DFT results

| crystal | space group | system | theory | remark | result |
|---|---|---|---|---|---|
| Ba2 O6 Rh1 V1 | No. 225 | - | DFT-PBEsol | without LO-TO splitting | highest-frequency Γ mode without LO–TO splitting 707 1/cm |
| Au3 O4 P1 | No. 164 | - | DFT-PBEsol | doubtful: it includes the strain energy of another functional's geometry | heat of formation -0.71 eV/atom |
| O1 Sc2 | No. 164 | - | DFT-PBEsol | - | heat of formation -2.04 eV/atom |
| As10 P2 Ru3 | No. 2 | - | DFT-PBEsol | - | calculated VBM–CBM gap 0.37 eV |
| Ge2 S3 Se1 Sn2 | No. 160 | +1.12% [1-100]/[0001] shear strain | DFT-r2SCAN | doubtful: it relaxed to a cell whose proportions differ from the given one's by over 8%; without LO-TO splitting | highest-frequency Γ mode without LO–TO splitting 267 1/cm |
| Ge2 Ni6 Si1 | No. 189 | - | DFT-r2SCAN | - | D(E) averaged from about 0.2 eV below to about 0.2 eV above E_F 0.297 states/eV per atom |
| AuAg3 | I4/mmm | -3% biaxial strain in the (001) plane | r²SCAN+D3(BJ)-ATM | - | volume per atom 16.8 Å³/atom |
| B3 C1 Sc2 | No. 44 | - | DFT-PBEsol | - | volume per atom 9.2 Å³/atom |
| Ge2 Hf1 | No. 63 | - | DFT-r2SCAN | - | maximum first-shell bond length around germanium 2.865 Å |
| Mo1 Ta2 Zn1 | No. 123 | - | DFT-r2SCAN | - | c-axis resistivity–mean free path product 20.22 10⁻¹⁶ Ω m² |
| F1 H4 K5 | No. 166 | +3.6% [0001]/[11-20] shear strain | AM05 | - | calculated direct gap E_g,dir 3.567 eV |
| Cd3 Hg2 S7 Zn2 | No. 160 | - | DFT-PBEsol | - | heat of formation -0.54 eV/atom |